First-principles data

PdNiFe₂Te₈ (space group No. 12); PBEsol; density of states N(E) averaged over approximately EF ± 0.4 eV 0.722 states/eV per atom; spin polarisation near the Fermi level -25.67 %; largest local spin magnetic moment μ_spin 0.625 μB
PbSnSeTe (space group P3m1); rVV10; E_f -0.23 eV/atom
TaNbZr2Ti4As4 (space group Amm2); rMS-RPBEl (remark: doubtful: it includes the strain energy of another functional's geometry); E_f -0.82 eV/atom
Nb₂MnO₆ (space group No. 136); PBEsol+SOC; magnetic moment 0.56 μ_B/atom
PbAl₄Pt (space group No. 123); BEEF-vdW; lowest zone-center optical phonon frequency (negative if imaginary) 48.14 1/cm
InGa2BAs4 (space group P-4m2); PBEsol; lowest zone-center optical phonon frequency (negative if imaginary) 44.70 1/cm
Mg4Pd3Au (space group R-3m); PBEsol; E_f -0.67 eV/atom
CuNiIr₄ (space group No. 156); r2SCAN; E_f 0.10 eV/atom